Calculated properties

* C2Zr3 (C2/m, no. 12): DFT (r2SCAN) DOS within ~0.2 eV of E_F 0.365 states/eV per atom